With r2SCAN+rVV10 with HSE06 band edges, we obtain for LaLuO$_3$(100) (Pnma) covered by Ba$_4$Ta$_2$O$_9$(10-10) (P6$_3$/m), lattice match 2 a valence band offset (film relative to the substrate) of 1.10 eV and a conduction band offset (film relative to the substrate) of 0.149 eV.
Calculations on RbLuS$_2$(10-14) (R-3m) covered by SnSe(100) (Pnma) with r2SCAN+rVV10 with HSE06 band edges yield a valence band offset (film relative to the substrate) of 0.937 eV and a conduction band offset (film relative to the substrate) of -1.31 eV.
With r2SCAN+rVV10 with HSE06 band edges, we obtain for Pnma YAlO3(001) on Pnma CaMnO3(001) a valence band offset (film relative to the substrate) of -0.0877 eV and a conduction band offset (film relative to the substrate) of 5.36 eV.
Calculations on Li$_3$P(0001) (P6$_3$/mmc) covered by Rb$_2$TeCl$_6$(111) (Fm-3m) with r2SCAN+rVV10 with HSE06 band edges yield a valence band offset (film relative to the substrate) of -2.59 eV and a conduction band offset (film relative to the substrate) of -0.800 eV.
With r2SCAN+rVV10 with HSE06 band edges, we obtain for BaSnO$_3$(100) (Pm-3m) covered by Mg$_2$NF(001) (I4$_1$/amd) a valence band offset (film relative to the substrate) of 1.09 eV and a conduction band offset (film relative to the substrate) of 2.18 eV.
With r2SCAN+rVV10 with HSE06 band edges, we obtain for ZnS(10-10) (P6$_3$mc) [4H polytype] covered by GeSb$_2$Te$_4$(0001) (R-3m), lattice match 3 a valence band offset (film relative to the substrate) of 1.68 eV and a conduction band offset (film relative to the substrate) of -1.53 eV.
With r2SCAN+rVV10 with HSE06 band edges, we obtain for WSe$_2$(0001) (P6$_3$/mmc) covered by CdCl$_2$(0001) (R-3m), lattice match 2 a valence band offset (film relative to the substrate) of -3.71 eV and a conduction band offset (film relative to the substrate) of -0.265 eV.
Calculations on MoO$_3$(100) (Pnma) covered by LaCuOS(102) (P4/nmm) with r2SCAN+rVV10 with HSE06 band edges yield a valence band offset (film relative to the substrate) of 2.60 eV and a conduction band offset (film relative to the substrate) of 2.25 eV.
Calculations on Fm-3m MgO(100) on P-6m2 InSe(0001) with r2SCAN+rVV10 with HSE06 band edges yield a valence band offset (film relative to the substrate) of -0.539 eV and a conduction band offset (film relative to the substrate) of 5.05 eV.
Calculations on MoS$_2$(0001) (P6$_3$/mmc) covered by HfO$_2$(101) (P4$_2$/nmc) with r2SCAN+rVV10 with HSE06 band edges yield a valence band offset (film relative to the substrate) of -2.39 eV and a conduction band offset (film relative to the substrate) of 2.47 eV. When the interface of HfO2 with MoS2 is measured, the conduction band offset is 1.52 eV (HfO2's edge is the higher, monolayer MoS2).
Calculations on InSe(0001) (R3m) covered by GaAs(111)A (F-43m), lattice match 2 with r2SCAN+rVV10 with HSE06 band edges yield a valence band offset (film relative to the substrate) of 1.30 eV and a conduction band offset (film relative to the substrate) of 1.49 eV.
With r2SCAN+rVV10 with HSE06 band edges, we obtain for C2/c LaNbO4(22-1) on F-43m AlP(111)A, fit 2 a valence band offset (film relative to the substrate) of -2.87 eV and a conduction band offset (film relative to the substrate) of 0.121 eV.